At the PBEsol level, the band of the bend of OH bonded to Si (mixed with the Si-O stretch of OH bonded to Si; motion of the slab's own bonds; the 3rd highest in wavenumber of 3 such; 2 modes per cell) at the reacting site before the step O-H* + SiMe3(NC4H8) → O-SiMe2(NC4H8)* + CH4 on amorphous SiO2 with 4.1 OH per nm² (1.5 nm² cell) (remark: such values missed their lab check in r2SCAN+rVV10; one small patch, and a learned potential made the glass) shows an intensity-weighted ⟨ν̃_harm⟩ of 843 cm⁻¹.